DFT-r2SCAN predicts that an O atom (bonded to 4 In at 2.07 to 2.31 Å) in non-crystalline In-Zn oxide of metal composition In:Zn = 5:1 (pristine structure from quench run 6) (remark: such values missed their lab check; a learned potential made the glass) has an electric quadrupole coupling constant C_Q of the O-17 nucleus of -2.17 MHz and an asymmetry ηQ of the quadrupole coupling tensor of 0.74. rev-vdW-DF2 gives the band of the O-H stretch of weakly hydrogen-bonded OH bonded to two Al (the higher in wavenumber of 2 such; one mode per cell) at the reacting site before the step O-SiMe3* + Al2Me6 → O-Al2Me5* + SiMe4 (earlier: SiMe3(NMe2) binds at O-H and loses NMe2 as HNMe2) on hydroxyl-covered (0001) face of alpha-Al2O3 with 15.3 bridged OH groups/nm² (supercell cross-section 1.4 nm²) a bond length averaged over the stretching bonds of 0.966 Å. r²SCAN ΔSCF on r²SCAN+rVV10 geometries gives a surface N atom (bonded to 3 Si, and to Hf of the adsorbate; 0.2 Å above the adsorbate-free surface's top heavy atom) beside reacted Hf(NMe2)4 (split into C6H17HfN3 (on N and Si), H (on N) and C2H6N (on Si)) on bare (10-10) β-Si3N4 (coverage = 0.76/nm2) (remark: its lab check passed, but had no case like this; other products may be lower) a N 1s BE (vs. E_vac of the adsorbate-free surface, one-point calibration to experiment) of 404.54 eV, a binding energy offset of the nitrogen 1s photoemission peak from the substrate's own peak of 1.03 eV, a N 1s core-level shift excluding final-state screening, relative to the same line of the substrate of 1.22 eV and a final-state term of ΔEB(N 1s) relative to the substrate peak of -0.19 eV. ωB97M-V/SMD//B3LYP-D4 predicts that the aqueous reaction of HF plus H3O⁺ with B(OH)F-OSi(OH)3 (a cluster representing borosilicate glass) that breaks the B-O bond (3 more waters included explicitly, 1 mol dm⁻³ etchant with its components already associated, proceeds associatively) (remark: this method missed its lab check; no saddle was found, so a constrained structure stands in for it) has an electronic energy change from the separated reactants to transition state 3 (B-O bond dissociation) of -47.7 kJ mol⁻¹. HISS gives a Ge dangling bond (backed by two Ge and one O) near the interface of SiO2 on Ge(001) (0.6 Å into the Ge from interface 1, total charge +1, reaction: Ge-H → bare Ge + H in a nearby bond) (remark: one path at one site in one model; a carrier stays in the bands, so the reacting atoms have another charge; not checked against measurements) a forward reaction barrier of 2.14 eV, an activation energy for the reverse reaction, Ea,r of 0.61 eV and a total-energy change from initial to final state of 1.53 eV. r²SCAN+rVV10//rev-vdW-DF2 gives the surface step Ti(C6H6)(ads) → Ti(ads) + C6H6(ads) on Ti5Si3(0001) with mixed Si/Ti termination (remark: this method puts whole depositions too far uphill; run without spin, with rev-vdW-DF2's change with spin added; the program warned about an electronic state) a ΔrE for separately adsorbed species of 0.45 eV. r²SCAN+rVV10 gives the etch step (*O)SiF3 + HCl(g) → *OH + SiClF3(g) (HCl breaking the last Si-O back bond; once the site has reacted with 2 HF) on amorphous SiO2 with 1.4 free OH per nm² (at the Si that starts bonded to F at 1.56, F at 1.57, F at 1.58 and O at 1.59 Å, whose 1.59 Å bond breaks, 1.45 nm² cell) (remark: one patch of a glass that a learned potential made; one site of one small amorphous model; the surface is metastable, as it has a lower form) a pre-reaction highest occupied energy level of the slab with respect to vacuum of -8.31 eV, a slab conduction band minimum (CBM) including surface states, relative to vacuum, before reaction of -2.38 eV, a vacuum-aligned highest occupied level of the product slab, free of gaseous products of -8.30 eV and a vacuum-aligned lowest unoccupied level of the product slab, free of gaseous products of -2.33 eV. binary-encounter-Bethe (BEB) theory on G0W0 levels//ωB97X-D3(BJ) gives gaseous Ru(Me-amd) (name: (N,N'-dimethylacetamidinato)ruthenium) (remark: not checked against measurements; a ground state's spin is unsure) a total ionization cross section at an incident electron energy of 50 eV of 24.4 Å², a total ionization cross section at an incident electron energy of 70 eV of 25.3 Å², a total ionization cross section at an incident electron energy of 100 eV of 24.5 Å², a total ionization cross section at an incident electron energy of 200 eV of 19.3 Å², a total ionization cross section at an incident electron energy of 500 eV of 11.3 Å² and a total ionization cross section at an incident electron energy of 1000 eV of 6.87 Å².